{"formula": "melt-quenched amorphous InGaZnO₄ (quench rate 270 K/ps)", "case": "O atom (bonded to 3 Ga; 2.60 Å from the defect) at interstitial H (charge -1; as a hydroxyl; nearest metals Ga at 2.5 Å, Ga at 2.6 Å, Zn at 2.6 Å, Ga at 2.8 Å and Zn at 2.9 Å)", "xc": "r²SCAN", "remark": "such values missed their lab check; a learned potential made the glass; it may ionize in a larger cell; metals trap two of the electrons, and in HSE06 such forms are almost never as stable as charge +1", "C_Q(¹⁷O) [MHz]": 4.70, "asymmetry ηQ of the quadrupole coupling tensor": 0.36}